MnZn₃Se₄ (P4̄2m) / MACE-MPA-0 (machine-learned potential) / formation energy per atom: -0.65 eV per atom
MnNi₃Ga₂ (P3̄m1) / AM05 (remark: doubtful: it includes the strain energy of another functional's geometry) / formation energy per atom: -0.35 eV per atom